Simulation summary

Q: What does GGA-PBEsol give for Co2GaSn (P4/mmm) (remark: doubtful: it includes the strain energy of another functional's geometry)?
A: The formation energy is -0.1 eV per atom.

Task: estimate the r²SCAN+D3(BJ) result for Mg2CaHgO4 (magnesium calcium mercury oxide) (R3m).
Answer: hole mass (harmonic mean over directions) 1.427 m_e

Task: estimate the PBE+D3(BJ) result for Sn4Se5Te3 (P3m1).
Answer: formation energy -0.2 eV per atom

Q: What does PBE+U give for CsNiGeO4 (P63)?
A: The formation energy is -1.6 eV per atom.

Q: What does GGA-PBEsol give for TlNaPb2I6 (thallium sodium lead iodide) (P4/mmm)?
A: The density is 4.874 g/cm³, the mean distance to the nearest neighbour is 3.341 Å, the lattice constant a is 6.195 Å, the lattice constant c is 12.46 Å and the mean distance from the Na site to its 12 nearest neighbours is 4.521 Å.

Task: estimate the PBE+D3(BJ) result for Ge3N8Si3 (P-6) (+2% uniaxial strain along [0001]).
Answer: mean electron effective mass 0.40 electron masses

Q: What does GGA-PBE give for the Ta-Ti-Ru compound TaTiRu2 (P4/mmm) (+3% shear strain between [110] and [001]) (remark: doubtful)?
A: The density of states within about 0.2 eV of the Fermi level is 0.886 states/eV per atom.

Task: estimate the LDA result for 4H-CGe (started as P63mc (form 1)).
Answer: density 6.054 g/cm³, mean distance to the nearest neighbour 1.959 Å, lattice constant a 3.198 Å, lattice constant c 10.49 Å and shortest distance from Ge to another atom 1.959 Å